Calculated properties

When PdK$_2$F$_4$ (No. 12) is calculated with rev-vdW-DF2, the net spin moment is 0.00 μB per atom.
We ran r2SCAN on AlBeTc$_3$Si$_4$ (No. 44) and found that its V/N is 12.5 A^3/atom.